Within PBEsol + SOC, TiIrGa [P-62m, #189] is found to have a highest phonon energy ħω_max of 41 meV.
Mg2Ni3Al [R-3m, #166] was studied in r2SCAN, where its highest phonon energy ħω_max equals 54 meV.
Within PBEsol, Nb5Pd4As4 [I4/m, #87] is found to have a highest phonon energy ħω_max of 37 meV.
BaGe6 [Cmcm, #63] was studied in r2SCAN, where its highest phonon energy ħω_max equals 30 meV.
Within r2SCAN, ScRe2 [P63/mmc] is found to have a highest phonon energy ħω_max of 32 meV.
Within r2SCAN, C49 titanium disilicide is found to have a highest phonon energy ħω_max of 59 meV.
Within r2SCAN, CsCl-type PdCu is found to have a highest phonon energy ħω_max of 29 meV.
Within r2SCAN, LaCu2Si2 [I4/mmm, #139] is found to have a highest phonon energy ħω_max of 47 meV.
Within PBEsol + SOC, L1₀-ordered AgAu is found to have a highest phonon energy ħω_max of 22 meV.
Ti2MnRh2CuGa2 [P-4m2, #115] was studied in r2SCAN, where its highest phonon energy ħω_max equals 39 meV.
Zr4InSnC2 [P-6m2, #187] was studied in r2SCAN, where its highest phonon energy ħω_max equals 71 meV.
Within PBEsol on HSE06 bands + SOC, electrons as charge carriers in ferroelectric lithium tantalate is found to have a highest phonon energy ħω_max of 111 meV.
LaRh3Si2 [Imma, #74] was studied in r2SCAN, where its highest phonon energy ħω_max equals 55 meV.
Within r2SCAN, Ca3Rh8B6 [Fmmm] is found to have a highest phonon energy ħω_max of 88 meV.
Within PBEsol + SOC, Zr3RhIrIn3 [P-6] is found to have a highest phonon energy ħω_max of 29 meV.
Within r2SCAN, Ni2GeSi [Pmn21] is found to have a highest phonon energy ħω_max of 49 meV.